Vacancy-assisted K migration in pentatitanium trisilicide [#193] (occupying the Ti lattice site, associated with a missing Ti atom) was studied in r2SCAN (remark: not checked against measurements; activation energies built on it missed their lab check), where its migration energy along [001] equals 2.98 eV, its upper bound on the migration barrier for three-dimensional diffusion equals 4.15 eV and its highest transition-state energy among the impurity hops, referenced to the ground-state impurity–vacancy complex equals 2.98 eV.